{"formula": "BN", "sg": "F-43m", "case": "native B interstitial (B_{i}), μ_tot(q = +1) = 0 μB, μ_tot(q = 0) = 1 μB, q = +1 in a metastable atomic configuration", "xc": "HISS", "remark": "the carrier changes its orbital on the way; one vibration describes it poorly; such barriers missed their lab check, and real ones can be far lower", "Marcus capture barrier (electron capture at charge +1) [eV]": 0.27, "Marcus capture barrier (hole capture at charge 0) [eV]": 0.22}
{"formula": "gas-phase silylation TS for ScCl3 + Si2Cl6 → Sc(SiCl3)Cl2 + SiCl4", "case": "on the S = 0 spin surface", "xc": "ωB97X-D3(BJ)", "Si-Cl distance (forming bond) [Å]": 2.07, "Si-Cl Mayer bond order (forming bond)": 1.08}
{"formula": "amorphous SiO2 of ordinary density, built by bond switching", "case": "one HF molecule", "xc": "rev-vdW-DF2 on r2SCAN+rVV10 geometries", "remark": "not checked against measurements; the glass is a bond-switching model", "solution energy at the lowest site (from the free gas, negative if bound, median over 5 cells) [eV]": -0.48}
{"formula": "amorphous In-Ga oxide (In:Ga = 1:2)", "case": "O atom (neighbours Ga at 1.84 Å (which has 4 O), Ga at 1.89 Å (4 O), In at 2.35 Å (6 O), In at 2.54 Å (3 O); 3.66 Å from the defect) at an O vacancy holding one H (charge -1; as H on metal; the missing O was bonded to 1 In and 3 Ga; nearest metals Ga at 1.7 Å, Ga at 1.9 Å, Ga at 2.2 Å, In at 2.5 Å and Ga at 3.4 Å)", "xc": "LAK on r2SCAN geometries", "remark": "such values missed their lab check; a learned potential made the glass; it may ionize in a larger cell; metals trap two of the electrons, and in HSE06 such forms are almost never as stable as charge +1", "quadrupole coupling C_Q of ¹⁷O [MHz]": -4.51, "field-gradient asymmetry η": 0.46}
{"formula": "WN", "sg": "Pm-3m", "case": "In impurity, chemical potentials bounded by the elemental phases or spontaneous vacancy formation, competing compounds not considered", "xc": "optB86b-vdW on r2SCAN geometries", "remark": "not checked against measurements", "equilibrium activation energy of diffusion as an interstitial, from its most stable site (W-rich) [eV]": 5.73, "equilibrium activation energy of diffusion as an interstitial, from its most stable site (N-rich) [eV]": 6.81}
{"formula": "hexagonal La2O3", "sg": "P-3m1", "case": "vacancy of O next to interstitial H, charge +1, at a 6-fold site of O, D3d symmetry, atom: the defect's H, with 6 La and 6 O as neighbours", "xc": "r2SCAN", "remark": "the H fills the vacancy", "on-site force constant (stiffest axis, with all other atoms held) [eV/Å²]": 2.23, "on-site force constant (middle axis, with all other atoms held) [eV/Å²]": 1.80, "on-site force constant (softest axis, with all other atoms held) [eV/Å²]": 1.78, "harmonic zero-point energy with H less that with D [meV]": 39}
{"formula": "unpassivated germanium (100) in the p(2×2) tilted-dimer structure", "case": "N atom (in C6H18N3Zr; bonded to 2 C and Zr, and to Ge of the surface) of the adsorbed product of the step Zr(NMe2)4 → Zr(NMe2)3* + NMe2*, at a coverage of 0.78/nm²", "xc": "r2SCAN+rVV10", "remark": "the product may have lower forms", "bond length N-C [Å]": 1.47, "bond length N-Zr [Å]": 2.25, "bond length N-Ge (to the surface) [Å]": 2.02, "height above the adsorbate-free surface's top heavy atom [Å]": 1.3}
{"formula": "GaP", "sg": "F-43m", "case": "mode I cleavage on (111), stepped fracture surface, in-plane cell vectors of 7.71 and 7.71 Å at 60° to each other", "xc": "r2SCAN+rVV10 on r2SCAN geometries", "remark": "not checked against measurements; may depend on the slab's thickness", "relaxed work of separation (both faces together, for the lowest structure found in r2SCAN) [J/m²]": 2.59}
{"formula": "hexagonal GaN", "case": "complex of a Li atom occupying a Ga lattice site and a F atom occupying a N lattice site (LiGa–FN), charge 0, Cs symmetry, atom: the defect's F, with 3 Ga and 1 Li as neighbours", "xc": "r2SCAN", "single-atom (Einstein) wavenumber (stiffest axis, with all other atoms held) [cm-1]": 274, "single-atom (Einstein) wavenumber (middle axis, with all other atoms held) [cm-1]": 260, "single-atom (Einstein) wavenumber (softest axis, with all other atoms held) [cm-1]": 230}
{"formula": "tetragonal SrTiO3", "sg": "I4/mcm", "case": "Mg on Ti's site next to interstitial H, charge -1, Cs symmetry, atom: the defect's Mg, with 6 O and 1 H as neighbours", "xc": "r2SCAN", "remark": "the perfect host has unstable modes in r2SCAN", "single-atom (Einstein) wavenumber (stiffest axis, with all other atoms held) [cm-1]": 430, "single-atom (Einstein) wavenumber (middle axis, with all other atoms held) [cm-1]": 383, "single-atom (Einstein) wavenumber (softest axis, with all other atoms held) [cm-1]": 380}
{"formula": "clean (110) surface of GaAs", "case": "reaction Zn(CH3)2(g) → ZnCH3* + CH3* (dissociative adsorption; ZnCH3 goes to the As atom and CH3 to the Ga atom) at two top atoms that face each other across a trough (bare Ga and bare As), lateral cell area of 1.35 nm²", "xc": "rev-vdW-DF2//r2SCAN+rVV10", "remark": "r2SCAN+rVV10 missed its lab check on barriers", "activation barrier (from the adsorbed state) [eV]": 0.09, "transition-state energy (relative to the separated reactants) [eV]": -0.38, "reverse barrier [eV]": 0.25, "overall barrier (largest rise from any state to a later one) [eV]": 0.09}
{"formula": "ZB InP", "case": "complex of the P vacancy and a S atom occupying a P lattice site (VP–SP), charge +1, spin 1/2, about C1 symmetry, nucleus: P with 4 In at 2.54 to 2.56 Å, 2.56 Å from the atom with the most spin", "xc": "PBEsol on HSE06 geometries", "remark": "this charge is never the stable one", "net spin on the atom (in its Voronoi cell) [electrons]": 0.073}
{"formula": "NiCl2(10-14) with a single NiCl2 unit added", "case": "reaction Ni* + 2 Cl* + 2 HBr(g) → NiBr2(g) + 2 HCl(g) at the added Ni atom (originally bonded to 4 Cl), A = 1.44 nm² per surface cell", "xc": "rev-vdW-DF2//r2SCAN+rVV10", "remark": "r2SCAN+rVV10 missed its lab check on which materials etch; its electronic state is in doubt", "overall reaction energy per atom removed [eV]": 0.73}
{"formula": "amorphous InZnO_x (In/Zn = 1/2)", "case": "Zn atom (bonded to 3 O; to 4 O without the defect; 2.21 Å from the defect) at an O vacancy holding two H (charge +2; as one H on metal and a hydroxyl; the missing O was bonded to 1 In and 3 Zn; nearest metals Zn at 1.9 Å, Zn at 2.0 Å, In at 2.2 Å, Zn at 2.2 Å and Zn at 2.8 Å)", "xc": "LAK on r2SCAN geometries", "remark": "such values missed their lab check; a learned potential made the glass", "quadrupole coupling C_Q of ⁶⁷Zn [MHz]": 56.9}
{"formula": "AlRh", "sg": "Pm-3m", "case": "Sb diffusing by the vacancy mechanism, substitutional on the Al site, paired with V_Al", "xc": "PBEsol on r2SCAN geometries", "remark": "not checked against measurements", "solute-vacancy binding energy (positive if they attract) [eV]": 0.67}
{"formula": "gaseous InH2I", "case": "name: dihydridoiodoindium", "xc": "G0W0@ωB97X-D3(BJ)//ωB97X-D3(BJ)", "remark": "not checked against measurements", "binding energy of occupied level 2 (counted from the highest, with levels of like energy grouped) [eV]": 9.8, "binding energy of occupied level 3 (counted from the highest, with levels of like energy grouped) [eV]": 10.6, "binding energy of occupied level 4 (counted from the highest, with levels of like energy grouped) [eV]": 11.6, "binding energy of occupied level 5 (counted from the highest, with levels of like energy grouped) [eV]": 14.7, "binding energy of occupied level 6 (counted from the highest, with levels of like energy grouped) [eV]": 20.6, "binding energy of occupied level 7 (counted from the highest, with levels of like energy grouped) [eV]": 25.3}
{"formula": "reaction Al(CH3CH(CH2)CH3)3* → Al(CH3CH(CH2)CH3)2* + CH3CH(CH2)CH3* on Al-terminated D023-ZrAl3(110)", "xc": "harmonic transition-state theory on optB88-vdW//rev-vdW-DF2", "remark": "the same calculation in rev-vdW-DF2 missed its lab check on barriers; no saddle, as the path falls straight to the products; a reactant or product has no intact minimum", "log10 of the backward rate constant in s⁻¹ (300 °C, per site at unit coverages)": 9.8}
{"formula": "reaction HCOOH* → HCO* + OH* on Ru(10-15) precovered with 1.2 chd per nm²", "case": "1.69 nm² cell, chd: 1,3-cyclohexadiene", "xc": "optB88-vdW//rev-vdW-DF2", "remark": "not checked against measurements", "reaction energy (each species adsorbed separately) [eV]": -0.66}
{"formula": "P on the Si site near the interface of SiO2 on Si3N4", "case": "d = 0.9 Å from interface 2 into a-SiO2, first shell 1 N / 3 O", "xc": "HSE06", "remark": "one site in one model; a metastable level; this method missed its lab check", "transition level above valence band of amorphous Si3N4 (+1/0) [eV]": 2.63, "transition level below conduction band of amorphous Si3N4 (+1/0) [eV]": 1.82, "transition level above valence band of amorphous SiO2 (+1/0) [eV]": 4.96, "transition level below conduction band of amorphous SiO2 (+1/0) [eV]": 2.51, "transition level above valence band of amorphous Si3N4 (0/-1) [eV]": 2.26, "transition level below conduction band of amorphous Si3N4 (0/-1) [eV]": 2.18}
{"formula": "ordered Hf0.5Zr0.5O2", "sg": "Pc", "case": "complex of a Sr atom occupying a Hf lattice site and a N atom occupying an O lattice site (SrHf–NO), polar orthorhombic phase, alternating Hf/Zr (001) layers, charge state +2, S = 1/2, O site coordinated by 2 Hf and 1 Zr (average distance 2.11 Å), approximately C1 symmetry", "xc": "DD-PBE0 on HSE06 geometries", "net spin on all the Hf atoms [electrons]": 0.01, "net spin on all the N atoms [electrons]": 0.56, "net spin on all the O atoms [electrons]": 0.40, "net spin on all the Sr atoms [electrons]": 0.00, "net spin on all the Zr atoms [electrons]": 0.03}
{"formula": "bare Co(0001) surface", "case": "ordered monolayer of the phosphonic acid C12H11O3P (R-PO(OH)2 → RPO3H* + ½ H2, R = biphenyl-4-yl)", "xc": "optB88-vdW on rev-vdW-DF2 geometries", "remark": "this kind of calculation missed its lab check", "packing density with the lowest energy per molecule (out of 3.17, 3.81 and 4.76) [molecules/nm²]": 3.17}
{"formula": "baddeleyite-type HfO2", "case": "complex of Cu in an interstitial position and a La atom occupying a Hf lattice site (Cu_{i}–La_{Hf}), charge -1, spin 1/2, about C1 symmetry, nucleus: La with 7 O at 2.24 to 2.46 Å, part of the defect, 3.05 Å from the atom with the most spin", "xc": "HSE06", "remark": "hardly checked against measurements for such a metal; this charge is never the stable one; the isotropic part lacks core polarization", "principal ¹³⁹La hyperfine value (smallest in size) [MHz]": -4.72, "principal ¹³⁹La hyperfine value (middle in size) [MHz]": -5.28, "principal ¹³⁹La hyperfine value (largest in size) [MHz]": -5.79}
{"formula": "gaseous Mo(CO)4(NMe3)", "case": "name: tetracarbonyl(trimethylamine)molybdenum", "xc": "binary-encounter-Bethe (BEB) theory on G0W0 levels//ωB97X-D3(BJ)", "remark": "not checked against measurements", "peak total electron-impact ionization cross section [Å²]": 30.4, "electron energy at the peak of the ionization cross section [eV]": 80}
{"formula": "single interstitial Ir atom in a-GeSe", "case": "for q = +3, averaged over cells with only the lowest-energy site of each counted", "xc": "r2SCAN", "remark": "this method missed its lab check; a learned potential made the glass", "distance from Ir to its nearest atom [Å]": 2.39}
{"formula": "amorphous phase of In-Ga-Zn-O with 1:3:6 cation stoichiometry", "case": "O atom (bonded to 1 In and 3 Zn; 3.87 Å from the defect) at interstitial H (charge +1; as a hydroxyl; nearest metals Zn at 2.3 Å, Zn at 2.4 Å, Zn at 2.5 Å, Zn at 2.6 Å and In at 2.8 Å)", "xc": "LAK on r2SCAN geometries", "remark": "such values missed their lab check; a learned potential made the glass; includes a lasting rearrangement of the glass; the sign means little, as η is near 1", "quadrupole coupling C_Q of ¹⁷O [MHz]": 1.73}
{"formula": "BP (F-43m) at a substitutional Cd doping level of 6.7×10²⁰ cm⁻³ (B-site dopant fraction x = 1.56%)", "case": "neutral dopants arranged periodically, fixed undoped r2SCAN cell, without spin-orbit interaction", "xc": "r2SCAN", "remark": "not checked against measurements; its carriers are neither clearly free nor bound; the valence band edge is ill-defined", "shift on doping of the lowest level into which the valence band edge splits [eV]": -0.355, "spectral weight of the lowest level into which the valence band edge splits [%]": 48, "shift on doping of the second-lowest level into which the valence band edge splits [eV]": 0.397, "spectral weight of the second-lowest level into which the valence band edge splits [%]": 49}
{"formula": "isolated Cu adatom on W(110) with 25% Zn in the top layer", "xc": "transition-state theory on PBEsol", "remark": "not checked against measurements; the added element's arrangement is assumed; the prefactor is assumed, and may be tenfold off", "rate per path of exchange with a surface atom (25 °C) [s⁻¹]": 29, "rate per path of exchange with a surface atom (100 °C) [s⁻¹]": 6900, "rate per path of exchange with a surface atom (250 °C) [s⁻¹]": 3.8e+06, "rate per path of exchange with a surface atom (400 °C) [s⁻¹]": 1.4e+08}
{"formula": "amorphous phase of In-Ga-Zn-O with 1:4:1 cation stoichiometry", "case": "In atom (with a share of the trapped electrons; neighbours O at 2.16, 2.21 and 2.30 Å; nearest metal Ga at 2.99 Å; 3.71 Å from the defect) at interstitial H (charge -1; as a hydroxyl; nearest metals Ga at 2.4 Å, Ga at 2.7 Å, In at 2.8 Å, In at 3.0 Å and Ga at 3.1 Å)", "xc": "LAK ΔSCF on r2SCAN geometries", "remark": "not checked against measurements; a learned potential made the glass; metals trap two of the electrons, and in HSE06 such forms are almost never as stable as charge +1; without the cell's charged background, about 0.2 eV higher per unit of positive charge", "core-level In 3d binding-energy shift (relative to its element's mean in the defect-free film) [eV]": -0.84}
{"formula": "amorphous InZnO_x (In/Zn = 1/5)", "case": "O atom (bonded to 1 In and 2 Zn; 3.12 Å from the defect) at an O vacancy holding one H (charge +1; as H on metal; the missing O was bonded to 1 In and 3 Zn; nearest metals In at 2.0 Å, Zn at 2.1 Å, Zn at 2.3 Å, Zn at 3.1 Å and Zn at 3.2 Å)", "xc": "r2SCAN", "remark": "such values missed their lab check; a learned potential made the glass", "quadrupole coupling C_Q of ¹⁷O [MHz]": 4.12, "field-gradient asymmetry η": 0.55}
{"formula": "Ti2AlN", "sg": "P63/mmc", "case": "F trapped at a vacancy of N, F next to 6 Ti", "xc": "r2SCAN", "remark": "not checked against measurements", "binding energy of interstitial F to the vacancy (positive if they attract, without zero-point energy) [eV]": 1.13, "binding energy of interstitial F to the vacancy (positive if they attract, with zero-point energy) [eV]": 1.11}
{"formula": "beta-Ga2O3", "sg": "C2/m", "case": "vanadium atom occupying a Ga lattice site, Ga site in a shell of 6 O, mean radius 2.00 Å, charge states +1 and 0 with net moments of 1 μB and 2 μB respectively", "xc": "DD-r2SCAN", "remark": "such values missed their lab check", "vertical emission energy if radiative (electron capture at charge +1) [eV]": 1.76, "vertical photoionization energy (electron release from charge 0) [eV]": 3.90}
{"formula": "aqueous cleavage of the Si-O bond of Si(OH)2-O in the ring Si(OH)2O(SiH2O)4 (a cluster model of SiO2) by HF2⁻ with NH4⁺", "case": "3 additional explicit water molecules, 1 M preassociated etchant, associative pathway", "xc": "r2SCAN-D4/SMD//B3LYP-D4", "remark": "this method missed its lab check; the change with temperature is unreliable", "log10 of the Eyring rate per bond in s⁻¹ (80 °C, 1 mol/L of preassociated etchant)": 5.6}